{"compound": "surface-hydroxylated alpha-Al2O3(0001) with bridged OH groups at an areal density of 15.3 nm⁻²", "system": "ordered monolayer of the silanetriol C8H20O3Si (O-H* + R-Si(OH)3 → O-Si(OH)2R* + H2O, R = octyl)", "method": "optB88-vdW on rev-vdW-DF2 geometries", "remark": "not checked against measurements; the silanes aren't cross-linked; a small difference, which magnifies errors", "grafting energy per additional molecule between grafting densities of 3.41 and 5.11 nm⁻² (negative = favourable) [eV]": -0.2}
{"compound": "gaseous TeCl2", "system": "name: tellurium dichloride", "method": "r2SCAN-D4//ωB97X-D3(BJ)", "remark": "this method's mean absolute error is over its lab check's limit", "adiabatic electron affinity [eV]": 2.81}